Computed values

SCAN0 run on KCN (space group Pmmn), +4.5% shear strain between [001] and [100] finished: calculated lowest direct bandgap = 8.154 eV
DFT-HSE06 run on KCl₃ (space group R3̄m) finished: calculated lowest direct bandgap = 4.339 eV
N12-SX run on Hg₂As₃Br (space group C2/c) finished: calculated lowest direct bandgap = 1.893 eV
evGW0@r2SCAN run on ZrTiGeS₆ (space group P3m1) finished: calculated lowest direct bandgap = 1.861 eV